Calculated properties

compound	symmetry	method	result
InB5N3P3	Cm	PBEsol	E_f -0.38 eV atom⁻¹
ordered NbWS3.5Te0.5	P3m1	LDA	average DOS within approximately ±0.4 eV of the Fermi level 0.439 states/eV per atom